Calculated properties

r2SCAN run on tetragonal VMoFe₂ (P4/mmm) finished: unscreened intraband plasma energy = 4.86 eV, unscreened plasma energy (minimum over polarisation directions) = 4.36 eV, lowest volume plasmon energy E_p = 9.48 eV, Q_LSP (−ε′/ε″) at 633 nm = 0.13, opaque-surface solar absorptance α_sol = 39 %, light transmittance τ_v of a 10 nm layer = 22 %
r2SCAN run on tetragonal Ni₉Ge₂As (P4/mmm) finished: unscreened intraband plasma energy = 2.44 eV, unscreened plasma energy (minimum over polarisation directions) = 2.13 eV, lowest volume plasmon energy E_p = 18.67 eV, Q_LSP (−ε′/ε″) at 633 nm = 0.62, opaque-surface solar absorptance α_sol = 35 %, light transmittance τ_v of a 10 nm layer = 20 %
r2SCAN run on monoclinic Y₃Ni₄Zn₂ (C2/m) finished: unscreened intraband plasma energy = 3.59 eV, unscreened plasma energy (minimum over polarisation directions) = 2.78 eV, lowest volume plasmon energy E_p = 13.07 eV, Q_LSP (−ε′/ε″) at 633 nm = 0.16, opaque-surface solar absorptance α_sol = 38 %, light transmittance τ_v of a 10 nm layer = 26 %
r2SCAN run on Sc3RuGa3Si2 (P-62m) finished: unscreened intraband plasma energy = 2.53 eV, unscreened plasma energy (minimum over polarisation directions) = 2.35 eV, lowest volume plasmon energy E_p = 15.78 eV, opaque-surface solar absorptance α_sol = 49 %, light transmittance τ_v of a 10 nm layer = 22 %, hyperbolic spectral bandwidth Δ(ħω) = 0.00 eV